formula & symmetry & functional & total (electronic + ionic) dielectric constant & measured \\
\hline
sodium yttrium sulfide (NaYS$_2$) & R$\bar{3}$m, no. 166 & PBEsol & 13.2 & - \\
MgCaC$_4$ & Cm, no. 8 & PBE & 14.1 & - \\
tetragonal PTO & P4mm, no. 99 & PBEsol & 77.8 & static permittivity = 200 (tetragonal perovskite, 298 K) \\
Li$_4$SeS & P4/mmm, no. 123 & PBEsol & 7.7 & - \\